formula  case  functional  remark  result
reconstructed OH-terminated amorphous InGaZnO₄ surface after OH-to-F exchange at 3.4 nm⁻²  recoil ejection of InF from the surface, simulated at 0 K in a 1.16 nm² cell, one trajectory: InF (4 In-O and 1 In-F bonds to the surface, In 1.99 Å below the highest atom) kicked as a whole along the outward normal with 8.959 eV, the departing fragment being the kicked atoms plus any ligands held on them, less any that have broken away  r2SCAN molecular dynamics  may be off, as the trajectory didn't conserve energy well; a learned potential made the glass  kinetic energy of the departing fragment along the surface normal at t = 14.8 fs 7.88 eV; kinetic energy of the departing fragment along the surface normal at t = 31.3 fs 6.11 eV; kinetic energy of the departing fragment along the surface normal at t = 47.8 fs 4.70 eV; kinetic energy of the departing fragment along the surface normal at t = 70.3 fs 3.05 eV; kinetic energy of the departing fragment along the surface normal at t = 95.8 fs 1.90 eV; kinetic energy of the departing fragment along the surface normal at t = 133.3 fs 0.74 eV
non-crystalline HfO₂ bearing 6.7 OH nm⁻², then with F in place of OH at 6.7 nm⁻²  recoil ejection of HfF from the surface, simulated at 0 K in a 1.19 nm² cell, one trajectory: HfF (2 Hf-O and 3 Hf-F bonds to the surface, Hf 1.90 Å below the highest atom) kicked as a whole along the outward normal with 16.91 eV, the departing fragment being the kicked atoms plus any ligands held on them, less any that have broken away  r2SCAN molecular dynamics  a learned potential made the glass  kinetic energy of the departing fragment along the surface normal at t = 14.26 fs 14.98 eV; kinetic energy of the departing fragment along the surface normal at t = 26.52 fs 11.77 eV; kinetic energy of the departing fragment along the surface normal at t = 42.92 fs 7.42 eV; kinetic energy of the departing fragment along the surface normal at t = 66.58 fs 3.77 eV; kinetic energy of the departing fragment along the surface normal at t = 95.23 fs 1.84 eV; kinetic energy of the departing fragment along the surface normal at t = 133.89 fs 1.76 eV
clean W(110) surface after addition of 28.3 H/nm²  recoil ejection of WH from the surface, kick along the outward normal to the group WH as a whole, which has 10 W-W and 4 W-H bonds to the surface and whose W lies 1.73 Å below the highest atom, 0.85 nm² cell at 0 K, one trajectory after a recoil of 11.28 eV, the departing fragment being the kicked atoms with any ligands that hung on them, less any that have broken away  r2SCAN molecular dynamics  -  kinetic energy of the departing fragment along the surface normal at t = 178.2 fs 0.66 eV; kinetic energy of the departing fragment along the surface normal at t = 249.14 fs 0.35 eV; kinetic energy of the departing fragment along the surface normal at t = 332.56 fs 0.34 eV; kinetic energy of the departing fragment along the surface normal at t = 420.19 fs 0.29 eV